Computed values

| compound | space group | functional | remark | hole effective mass (harmonic mean over directions) [m_0] |
|---|---|---|---|---|
| BiFeO3 | P4mm | r²SCAN+rVV10 | doubtful | 1.405 |